DFT results

LiGaAsI in R3m, No. 160, neutral As vacancy (VAs), supercell of 28 atoms by PBE+D3(BJ) (remark: doubtful) → net spin moment of the cell 0.320 μB, largest spin moment on one atom 0.067 μB
YAlO3 in R32, No. 155, Zr at the Y position (ZrY), 1 out of 8 by r2SCAN → net spin moment of the cell 0.999 μB, largest spin moment on one atom 0.517 μB
HfCo2 in Fd-3m, No. 227, Ni at the Co position (NiCo), 1 out of 16 by PBEsol (remark: doubtful) → net spin moment of the cell 5.938 μB
In5AlN6 in P3m1, No. 156, S at the N position (SN) (site 4 of 6), 1 out of 24 by PBE (remark: doubtful) → net spin moment of the cell 0.466 μB, largest spin moment on one atom 0.015 μB
SnSi3 in P3m1, No. 156, Sb at the Sn position (SbSn), 1 out of 9 by PBE0 (remark: doubtful) → net spin moment of the cell 1 μB
Al4P3As in R3m, No. 160, Se at the P position (SeP) (site 2 of 3), 1 out of 12 by PBE+D4 (remark: doubtful) → net spin moment of the cell 0.333 μB, largest spin moment on one atom 0.062 μB
Cd3SSe2 in Cm, No. 8, neutral Cd vacancy (VCd) (site 6 of 6), supercell of 36 atoms by AM05 (remark: doubtful: the moment doesn't fit the electron count, so bands are partly filled on this k-mesh) → net spin moment of the cell 1.212 μB, largest spin moment on one atom 0.324 μB
ZnCdAl4O8 in F-43m, neutral H interstitial, 28-atom cell by PBE (remark: doubtful) → net spin moment of the cell 0.124 μB, largest spin moment on one atom 0.024 μB
wolframite-type ScTaO4, neutral Ta antisite on the Sc site (TaSc), supercell of 24 atoms by PBEsol → net spin moment of the cell 1.949 μB, largest spin moment on one atom 0.379 μB
LuScTa2O8 in P2, No. 3, W at the Ta position (WTa) (site 1 of 2), 1 out of 4 by PBE → net spin moment of the cell 1 μB, largest spin moment on one atom 0.826 μB
MnS in R-3m, No. 166, Se at the S position (SeS), 1 out of 14 by PBE → net spin moment of the cell 0.000 μB, largest spin moment on one atom 4.063 μB
C15 TaCo2 in Fd-3m, Nb substituting for Ta, 1 in 8 by PBE (remark: doubtful) → net spin moment of the cell 5.5 μB
HfVO4 in Pmn21, Bi substituting for V, 1 in 4 by r2SCAN+rVV10 → net spin moment of the cell 2 μB, largest spin moment on one atom 1.025 μB
4H-SnS2, As at the S position (AsS) (site 1 of 2), As doping level: 6.25% by PBE+D3(BJ) (remark: doubtful) → net spin moment of the cell 0.375 μB, largest spin moment on one atom 0.076 μB
Sc2PbSnO6 in R3, No. 146, Mn at the Sc position (MnSc) (site 1 of 2), 1 out of 6 by PBEsol → net spin moment of the cell 4 μB, largest spin moment on one atom 3.544 μB
FeSbO4 in Cmmm, No. 65, Cl at the O position (ClO) (next to 1 Fe and 2 Sb), 1 out of 16 by PBEsol (remark: doubtful) → net spin moment of the cell 0.038 μB, largest spin moment on one atom 3.640 μB
InAlN2 in I-42d, No. 122, neutral Al vacancy (VAl), supercell of 32 atoms by PBEsol → net spin moment of the cell 3 μB, largest spin moment on one atom 0.238 μB
CdZnO2 in P3m1, neutral Zn vacancy (site 2 of 2), 32-atom cell by PBEsol+D3 → net spin moment of the cell 1.924 μB, largest spin moment on one atom 0.367 μB
MgZnCl4 in C2/m, Bi substituting for Mg, under +1.6% of biaxial strain in the (100) plane ({0001} on the underlying hexagonal axes), 1 in 6 by r2SCAN+rVV10 → net spin moment of the cell 1 μB, largest spin moment on one atom 0.301 μB
CdPtF6 in R-3, No. 148, In at the Cd position (InCd), 1 out of 4 by PBEsol (remark: doubtful) → net spin moment of the cell 0.408 μB, largest spin moment on one atom 0.078 μB
Ga2SeS, neutral Ga vacancy (VGa) (next to 1 Ga and 3 Se) in a sheet, supercell of 36 atoms by PBEsol (remark: doubtful) → net spin moment of the cell 0.494 μB, largest spin moment on one atom 0.020 μB
WS2, As at the S position (AsS) in a sheet, As doping level: 7.14% by HSE06 (remark: doubtful) → net spin moment of the cell 0.500 μB, largest spin moment on one atom 0.065 μB
Sr2PdO3 in Immm, No. 71, neutral Pd vacancy (VPd), biaxially strained by +3.6% in the (001) plane, cell of 30 atoms by MS2 (remark: doubtful) → net spin moment of the cell 1.996 μB, largest spin moment on one atom 0.330 μB
B1 MgO, neutral Mg vacancy (VMg), supercell of 54 atoms by PBE → net spin moment of the cell 2 μB, largest spin moment on one atom 0.228 μB